Calculated properties

HSE06@PBE gives a 2D form of CdF2 an E_vac − E_VBM of 10.34 eV.

DFT-r2SCAN predicts that a 2D form of BiNbO6Sn2 (isotropic in-plane strain of +3.2%) has an E_vac − E_VBM of 5.75 eV.

PW91 gives a 2D form of AsPSe2Te (remark: doubtful: the k-points may have missed a band edge, or a crossing of bands) an E_vac − E_VBM of 4.52 eV.

DFT-HSE06 gives a 2D form of MgO4Sn3 (remark: doubtful) an E_vac − E_VBM of 5.92 eV.

TPSS predicts that a 2D form of BiSbTe3 (remark: doubtful) has an E_vac − E_VBM of 5.23 eV.

DFT-HSE06 predicts that a 2D form of PtSe2 has an E_vac − E_VBM of 6.22 eV.

DFT-PBEsol gives a 2D form of PbSe (isotropic in-plane strain of +1.2%) an E_vac − E_VBM of 4.56 eV.

RPBE gives a 2D form of ordered MoSe0.5Te1.5 (uniaxially strained in-plane by -0.5%, normal to a shortest lattice vector) (remark: doubtful) an E_vac − E_VBM of 4.72 eV.

rSCAN gives a 2D form of OPb (uniaxially strained in-plane by +1.5%, normal to a shortest lattice vector) an E_vac − E_VBM of 4.81 eV.

DFT (LDA) gives a 2D form of Bi2Te3 an E_vac − E_VBM of 5.53 eV.

HSE06@PBE gives a 2D form of Sb2SeTe2 (remark: doubtful) an E_vac − E_VBM of 5.49 eV.

WC predicts that a sheet of GeSb2Te4 (+2% biaxial strain in its plane) (remark: doubtful) has an E_vac − E_VBM of 4.79 eV.